Computed values

Formula, Symmetry, Case, Theory, Remark, Result
NaScBi2As2, Pmm2, -, PET-OMat-S (machine-learned potential), -, lowest zone-centre optic mode frequency (negative when imaginary) 36.58 cm^-1
InBAsSb, Pmm2, -, PBE, -, lowest zone-centre optic mode frequency (negative when imaginary) 37.15 cm^-1
TiO2, Pnma, +0.75% shear strain between [100] and [001], GFN1-xTB (tight binding), doubtful: it relaxed to a cell whose proportions differ from the given one's by over 8%, lowest zone-centre optic mode frequency (negative when imaginary) 16.69 cm^-1
Ca3SnCl8, P3m1, -, LDA, -, lowest zone-centre optic mode frequency (negative when imaginary) 20.96 cm^-1
antiperovskite Ca3NBi, -, -, PBE, -, lowest zone-centre optic mode frequency (negative when imaginary) 95.64 cm^-1
Y2ScInN4, C2/m, "+2.4% uniaxial strain along [001], other dimensions held", PBEsol, -, lowest zone-centre optic mode frequency (negative when imaginary) 107.3 cm^-1; average high-frequency dielectric constant 9.586
CuNbO3, Cc, -, MACE-MPA-0+D3(BJ) (machine-learned potential), -, lowest zone-centre optic mode frequency (negative when imaginary) 58.77 cm^-1
WMo, Cmme, +1% biaxial strain in the (010) plane, PBE, -, lowest zone-centre optic mode frequency (negative when imaginary) 96.16 cm^-1